Formula  Symmetry  Functional  Formation energy [eV per atom]
Ba4Mo13O14N7  Pmna, orthorhombic  r²SCAN  -1.7